formula; space group; functional; remark; cell volume per atom [Å3/atom]
B3 BeSe; -; PBEsol; -; 16.9
La3RhAl3Ge2; P-62m; PET-OMat-S (machine-learned potential); -; 22.7
Sc2 Se3; R-3c; SevenNet-l3i5+D3(BJ) (machine-learned potential); -; 23.7
Co7 Rh1; Imm2; PBEsol; -; 10.9
Ag1 Fr1 Li2 S2; C2/m; r²SCAN; -; 32.8
ZnHg2Te3; Cmc21; Stillinger-Weber (force field); -; 31.8
Pt8 Zr1; C2/m; GFN1-xTB (tight binding); -; 18.0
Co3PtPd2; C2/m; PBEsol; -; 12.8
Al2 In1 N4 Y1; P2/m; HSE06; -; 10.8
B2 C1 Ho1 Rh2; I4/mmm; r²SCAN; not the ground state; 12.2
SnCd2HgSe4; I-4; PET-MAD-S 1.6 (machine-learned potential); -; 31.3
In2 Mg1 Sc3; P4/mmm; MACE-MPA-0 (machine-learned potential); -; 22.8